DFT results

barium lead uranium oxide (Ba2PbUO6) [No. 225] / M08-HX / calculated smallest direct gap 5.564 eV